DFT results

Compound & Space group & Case & Functional & E$_{strained}$ − E$_{unstrained}$ [meV atom⁻¹] & ⟨σ$_∥$⟩ (tension positive) [GPa] \\
\hline
GaIn$_3$P$_3$As & Cm & -2.4% biaxial strain in the (001) plane & DFT (r2SCAN) & 11.02 & -3.018 \\
rhombohedral aluminum carbide & - & +1.5% biaxial strain in the (11-20) plane, other dimensions held & PET-OMAD-S (machine-learned potential) & 5.997 & 5.436 \\